{"formula": "NdP5", "sg": "P21/m", "case": "(110) surface, ending in half a plane of P over NdP, from the bulk band edges", "xc": "hybrid DFT (HSE06)", "remark": "4f levels left out", "electron affinity [eV]": 4.31}